First-principles data

Compound  Symmetry  Functional  Volume [Å³ per atom]
monoclinic LuN3W  Pm, #6  rev-vdW-DF2  14.6